DFT results

CsAsSe2 [P21/c, no. 14] | r2SCAN+rVV10 | rigidity modulus 8 GPa | elastic modulus 22 GPa
MgTeO4 [P21/c] | r2SCAN | bulk modulus B0 148 GPa
Gd3Co4Ge4 [Immm] | r2SCAN | maximum on-site magnetic moment 7.09 Bohr magnetons | saturation magnetisation μ_0M_s 0.00 T | absolute spin polarisation at the Fermi level 0.00 % | ferromagnetic stabilization energy relative to the lowest competing magnetic order -46 meV per magnetic atom
In2Ni2Sc [P-3m1, no. 164], (11-20) facet, spin-restricted | r2SCAN | surface energy γ 1.29 J/m2
Ni3Zn4Mg24PbO32 [I4/mmm, no. 139], (001) facet | r2SCAN+U | surface energy γ 0.73 J/m2
In3Zr7N2 [Cmmm, no. 65] | PBEsol | bulk modulus B0 135 GPa
ScSbTe3 [Pnma, no. 62] | DD-RSH-CAM with spin-orbit coupling | calculated lowest direct band-to-band transition energy minus band gap in DD-RSH-CAM 0.03 eV
σ-Ni2P2O7 [P21/c, no. 14], (011) facet | r2SCAN+U | surface energy γ 0.76 J/m2
Ti2CSb [P63/mmc, no. 194] | PBEsol | density ρ 6.55 g/cm^3 | decomposition energy (negative if stable) -10 meV/atom | density of states at the Fermi level 0.65 per eV per atom
In2ScS4 [R-3m, no. 166] | rev-vdW-DF2 | density ρ 3.95 g/cm^3 | decomposition energy (negative if stable) 111 meV/atom | density of states at the Fermi level 0.51 per eV per atom
Cu9SrSi4 [I4/mcm, no. 140], (103) facet | r2SCAN | surface energy γ 1.48 J/m2
Rh2HoSi2 [I4/mmm, no. 139], (001) facet | r2SCAN | surface energy γ 1.71 J/m2
SrCa3Hf4O12 [Pm] | r2SCAN | net spin moment 0.00 μB per atom
ZrSr16Ge15O48 [Fm-3m, no. 225] | r2SCANh | formation energy -2.52 eV atom⁻¹
Bi2Ca2Te5 [P-3m1, no. 164], neutral Te vacancy, Te-rich limit | r2SCAN+rVV10 | defect formation enthalpy ΔHf 2.17 eV
Hf3GaN4 [Pm-3m, no. 221] | r2SCAN+rVV10 | density ρ 12.06 g/cm^3 | decomposition energy (negative if stable) 246 meV/atom | cohesive energy Ec 6.74 eV atom⁻¹ | density of states at the Fermi level 0.24 per eV per atom